crystal; case; method; remark; molecular adsorption energy (negative if bound) [eV]
bare C54-TiSi2(001); "MoCl5 adsorbed on a full inhibitor layer of aniline (bound by aniline → C6H6N* + H*; 4.5 per nm²), less one molecule per cell,, 1.57 nm² cell"; rev-vdW-DF2//r2SCAN+rVV10; "not checked against measurements; the slab has a lower form"; -1.98
bare Cu(111); pyridine adsorbed, 0.88 nm² cell; rev-vdW-DF2//r2SCAN+rVV10; this method missed its lab check on desorption; -0.78
a-SiO₂ (4.1 OH/nm²); "MoO2Cl2 adsorbed on a full inhibitor layer of butyltrihydroxysilane (bound by Si(nBu)(OH)3 + H* → SiC4H11O2* + H2O; 2.8 per nm²), less one molecule per cell,, 1.45 nm² surface unit cell"; HSE06-D3(BJ)//r2SCAN+rVV10; "not checked against measurements; one patch of a glass that a learned potential made; the slab has a lower form"; -1.03
bare TiN(100); "H2O adsorbed on a full inhibitor layer of butanethiol (bound by BuSH → C4H9S* + ½ H2; 5.6 per nm²), 1.78 nm² cell"; RPBE//r2SCAN+rVV10; "r2SCAN+rVV10 missed its lab check on layers' densities and losses; includes a rearrangement of the surface"; 0.30
β-Si₃N₄(0001) slab carrying 6.0 OH and 6.0 NH surface groups per nm²; "MoO2Cl2 adsorbed on a full inhibitor layer of (dimethylamino)trimethylsilane (bound by SiMe3(NMe2) + H* → SiC3H9* + C2H7N; 2.0 per nm²), less one molecule per cell,, 1.50 nm² surface unit cell"; rev-vdW-DF2//r2SCAN+rVV10; "not checked against measurements; the slab has a lower form"; -0.53
clean Ru(0001) surface; "tricarbonyl(2,3-dimethylbutadiene)ruthenium adsorbed on a full inhibitor layer of (dimethylamino)trimethylsilane (bound by SiMe3(NMe2) → SiC5H14N* + ½ H2; 1.9 per nm²), less one molecule per cell,, 1.57 nm² surface unit cell"; r2SCAN+rVV10; not checked against measurements; -4.21
bare W(110); (3-aminopropyl)triethoxysilane adsorbed, 1.13 nm² cell; rev-vdW-DF2//r2SCAN+rVV10; this method missed its lab check on desorption; -2.46
a-Al₂O₃ (7.2 OH/nm²); diethyl disulfide adsorbed, 1.11 nm² surface unit cell; HSE06-D3(BJ)//r2SCAN+rVV10; "not checked against measurements; one patch of a glass that a learned potential made; the slab has a lower form"; -1.23
a-HfO₂ (6.7 OH/nm²); "bis(ethylcyclopentadienyl)ruthenium adsorbed on a full inhibitor layer of acetic acid (bound by AcOH + OH* → C2H3O2* + H2O; 6.7 per nm²), 1.19 nm² surface unit cell"; rev-vdW-DF2//r2SCAN+rVV10; "not checked against measurements; one patch of a glass that a learned potential made"; -0.66
Si(100)-2×1:H, with a single H on every dimer atom; 3-hexyne adsorbed, 1.18 nm² surface unit cell; HSE06-D3(BJ)//r2SCAN+rVV10; not checked against measurements; -0.47
clean Mo(110) surface; (tert-butylimido)tris(dimethylamido)tantalum adsorbed, 1.12 nm² surface unit cell; rev-vdW-DF2//r2SCAN+rVV10; this method missed its lab check on desorption; -3.64
bare Co(0001); HfCl4 adsorbed, 0.84 nm² cell; r2SCAN+rVV10; -; -2.20
hydroxylated m-ZrO₂(-111) surface (4.5 bridging OH/nm²); MoCl5 adsorbed, 1.33 nm² surface unit cell; HSE06-D3(BJ)//r2SCAN+rVV10; "not checked against measurements; includes a rearrangement of the surface"; -3.80
amorphous TiO2 with 4.1 OH per nm², carrying the product of O-H* + MoF6 → O-MoF5* + HF (with that O pulled off the surface in the product's settled form); H2 adsorbed, 1.46 nm² surface unit cell; HSE06-D3(BJ)//r2SCAN+rVV10; "not checked against measurements; one patch of a glass that a learned potential made; the precursor's own reaction is doubtful; the reference surface relaxed to a lower form"; -0.04